Calculated properties

Within r²SCAN+rVV10, tetragonal (P42/nmc) HfO2 with W on 6.25% of the cation sites and compensating vacancies on 3.12% of the cation sites (stress-free, one quasi-random Hf29W2O64 cell) (remark: this method missed its lab check; the tetragonal cell is distorted, and is tetragonal only on average) is found to have a relative energy with respect to the ferroelectric Pca2_1 phase of 30.6 meV per formula unit.